| crystal | case | functional | remark | free-surface segregation energy from a substitutional site in bulk MoSi2 (negative if bound) (solute on the MoSi2 fracture surface) [eV] |
|---|---|---|---|---|
| P substituting for Si at the coincidence interface of tetragonal MoSi2(110) with Si-terminated 3C-SiC(111) | 1 solute per 0.71 nm², 4:9 surface unit cell match, twist angle 0.1°, SiC strain -2% and -2.3% | r²SCAN | not checked against measurements; an idealized interface, with no sites tried inside the SiC | -0.45 |